Crystal  Symmetry  System  Theory  Remark  Result
TiSi2O6 glass  -  reaction Si-O + H2O → Si-OH + H-O of one molecule with one Si-O bond, pre-reaction complex at a representative 1.61 Å Si–O bond, attacked Si coordinated by 4 O, leaving O by 2 Si at 134° to that bond  r²SCAN+rVV10  a learned potential made the glass; other bonds change too  interatomic distance from the attacked Si center to the leaving-group O 1.62 Å; separation between the Si under attack and the incoming molecule's O 3.22 Å; distance between the O of the molecule and the transferred H 0.98 Å; distance of the transferred hydrogen atom from the leaving oxygen atom 2.71 Å
scission of AlH(CH3)2* into AlH(CH3)* and CH3* on Al-terminated θ CuAl2 (001), precovered with 2.2 1-(dimethylamino)-2-propanolate per nm²  -  1.83 nm² cell, dmap: 1-dimethylamino-2-propoxide  r²SCAN+rVV10//rev-vdW-DF2  the same calculation in rev-vdW-DF2 missed its lab check on clean surfaces' barriers; the surface itself rearranges; the layer rearranges into a higher form than its reference, and a lower one may exist; it binds differently on the clean surface; the clean surface's cell may differ in width  transition-state destabilisation relative to the clean surface, both energies referenced to the gas (positive = less stable) 0.90 eV
F-terminated Si(100)-(2×1) (one F per dimer atom)  -  etch step (*Si)2(*SiF)SiF + HF(g) → (*Si)2SiF2 + *SiHF (HF breaking the Si-Si dimer bond; biaxially strained by +2%), supercell cross-section 1.23 nm²  transition-state theory on rev-vdW-DF2//r²SCAN+rVV10  r2SCAN+rVV10 missed its lab check on barriers  log10 of the forward rate constant (s⁻¹) at 25 °C, starting from the adsorbed reactant -10.9; log10 of the forward rate constant (s⁻¹) at 250 °C, starting from the adsorbed reactant -0.9; log10 of the forward rate constant (s⁻¹) at 600 °C, starting from the adsorbed reactant 4.4
W  Im-3m  ordered alloy formed by replacing 1 out of every 16 W atoms with Sn, uncharged W15Sn ordered cell, symmetry Pm-3m, pulled along [100] under uniaxial stress  DFT (r2SCAN)  -  volume change at 15% tensile strain 4.3 %; volume change at 17.5% tensile strain 4.5 %; volume change at 20% tensile strain 4.2 %
NbAl3  I4/mmm  D0₂₂, [100] uniaxial-stress tension (transverse and shear stresses zero)  DFT (r2SCAN)  past the first instability in r2SCAN  d(Nb–Al) of the most stretched bond at tensile strain ε = 15% 3.095 Å; d(Nb–Al) of the most stretched bond at tensile strain ε = 15.7% 3.108 Å; d(Nb–Al) of the most stretched bond at tensile strain ε = 16.2% 3.119 Å; d(Nb–Al) of the most stretched bond at tensile strain ε = 16.9% 3.131 Å; d(Nb–Al) of the most stretched bond at tensile strain ε = 17.5% 3.146 Å
GaAlSb2  P-4m2  palladium on the aluminum site, alloy with an ordered atomic arrangement  r²SCAN+rVV10  -  closest palladium–antimony distance, charge state 0 2.58 Å; off-center displacement of Pd (charge state 0) 0.09 Å; closest palladium–antimony distance, charge state -1 2.58 Å; off-center displacement of Pd (charge state -1) 0.09 Å; closest palladium–antimony distance, charge state -2 2.57 Å; off-center displacement of Pd (charge state -2) 0.04 Å
bixbyite In2O3  -  molybdenum-nitrogen pair (Mo_In–N_O), charge +1, spin 1/2, on the In site with 6 O at a mean 2.19 Å, about C1 symmetry, nucleus: O with 1 Mo at 2.00 Å and 3 In at 2.27 Å, 2.0 Å from the atom with the most spin  r²SCAN on HSE06 geometries  -  ¹⁷O nuclear quadrupole coupling e²Qq/h 1.98 MHz; Voronoi atomic spin population ρ 0.050 electrons
ZnTe  -  antimony on the zinc site, lowest-energy configuration for each charge state  DD-r²SCAN  not checked against measurements  relaxation volume ΔV_rel of the +1 charge state, Fermi energy at the valence band edge 29.1 Å3; relaxation volume of the defect with charge +1, electron chemical potential at the CBM 46.0 Å3; sensitivity of the defect formation energy to biaxial tensile strain in the (001) plane, charge state +1, electron chemical potential at the VBM -84 meV/%; formation energy strain slope, uniaxial tension ∥ [110], q = +1, E_F − E_VBM = 0 -42 meV/%